First-principles data

At the r2SCAN+rVV10 level, Si$_2$Se [Cmcm] shows a sliding barrier ΔE$_{slide}$ of 5.18 meV/Å² and a barrier height for layer gliding (at the higher-barrier gap where there are two) of 5.18 meV/Å².